tetragonal Nb$_{2}$SiC (space group P4/mmm), -2% isotropic strain within the (001) plane by PBE => strain normal to the (001) plane 0.740 %
rhombohedral Li$_{2}$TaNbO$_{6}$ (space group R3) by PBEsol => hole mass (harmonic mean over directions) 2.099 m_e
tetragonal ZrFeBC (space group P4mm) by PBEsol => calculated band gap 0.00 eV
rhombohedral Li$_{4}$CoZnIn$_{2}$ (space group R3m), -0.8% isotropic strain within the (10$\bar{1}$0) plane by CHGNet 0.3.0 (machine-learned potential) => volume 15.6 Å³ per atom
hexagonal AlBNAs (space group P$\bar{6}$m2) by PET-OMat-S+D3(BJ) (machine-learned potential) => formation energy -0.17 eV per atom
tetragonal KLaSn$_{2}$O$_{6}$ (space group P4/mmm) by PBEsol => volume 13.4 Å³ per atom
cubic MoCo$_{3}$ (space group Pm$\bar{3}$m), at the lattice parameters of NbCo$_{3}$ by PET-OMat-S (machine-learned potential) => bulk modulus 182 GPa
cubic KLaFeTaO$_{6}$ (space group F$\bar{4}$3m) by PBEsol (remark: doubtful: the cells may be in different spin or electronic states, so their differences needn't come from the stated change) => volume 12.4 Å³ per atom
cubic Au$_{3}$Pb (space group Fm$\bar{3}$m) by TPSS => volume 20.1 Å³ per atom
Bi$_{2}$STe$_{2}$, atomically thin sheet by PBE => lattice constant a 4.307 Å, mean distance to the nearest neighbour 2.994 Å, height between the outermost atoms 7.302 Å
TiSTe, atomically thin sheet, -2% equibiaxial in-plane strain by PBE => lowest optical phonon at the zone centre (negative if imaginary) 116.1 cm⁻¹
monoclinic Cd$_{2}$STe (space group C2/m) by PBE (remark: doubtful) => density of states within about 0.4 eV of the Fermi level 0.202 states/eV per atom